| compound | symmetry | case | theory | remark | result |
|---|---|---|---|---|---|
| calcium indate(100) surface | Fd-3m | a half layer of Ca termination above 2 O | r²SCAN | - | mean surface energy 1.05 J/m²; filled surface states above valence top 0.31 eV; mean tensile surface stress averaged over directions 1.5 N/m |
| In8Ba8O19 | Cm | oxygen monovacancy, on the 4b lattice site at 0.22, 0.11, 0.26 | r2SCAN with HSE06 band edges | further charges may be stable; Its formation energy is below zero at every Fermi level, so either the crystal takes up this defect in bulk, or a competing phase that would limit it isn't listed | emission width at 300 K (electron capture at charge +1) 0.49 eV |
| cubic yttria | - | vacancy–hydrogen defect pair (V_Y–H_i) | HSE | the host may rearrange around v_Y–H_i(+2); shallow levels aren't counted | highest stable charge 2 e |
| lanthanum indate(10-10) surface | P63/mmc | InO2 termination above La2O2 | r²SCAN | - | outer atoms move out from slab middle (In) -0.33 Å; outer atoms move out from slab middle (O) -0.04 Å |